Sc3ZrO6 (space group P21/m), neutral Sc vacancy (site 1 of 3), 40-atom cell, from the pure elements by hybrid DFT (HSE06) (remark: doubtful: it includes the strain energy of another functional's geometry) => formation energy 3.33 eV
ordered Hg₀.₅Zn₀.₅S, (11-20)-cut slab, with a thickness of about 8 Å, orientation given in the ordered crystal's own axes by hybrid DFT (HSE06) => ionization energy 6.48 eV